{"formula": "Si-doped β-Ga2O3 (C2/m, 8.33% of Ga sites substituted, 3.2×10²¹ cm⁻³)", "case": "periodic array of neutral dopants, site beside 4 O, at the undoped r2SCAN lattice, site symmetry m", "xc": "DFT-r2SCAN", "remark": "not checked against measurements", "interatomic distance from Si averaged over its first nearest neighbors (1NN) [Å]": 1.660, "shortest bond length around Si [Å]": 1.654, "maximum nearest-neighbor (NN) distance d_max of Si [Å]": 1.672, "displacement of the Si atom from its ideal lattice site [Å]": 0.02, "mean nearest-neighbour distance at the substitution site in the pristine host [Å]": 1.847}
{"formula": "heavily doped GaAs (F-43m) with 3.12% substitution of Ga by Si ([Si] = 6.9×10²⁰ cm⁻³)", "case": "periodic impurity array (q = 0), undoped r2SCAN latt. params., site sym. -43m", "xc": "DFT-r2SCAN", "remark": "not checked against measurements", "interatomic distance from Si averaged over its first nearest neighbors (1NN) [Å]": 2.401, "displacement of the Si atom from its ideal lattice site [Å]": 0.00, "mean nearest-neighbour distance at the substitution site in the pristine host [Å]": 2.454}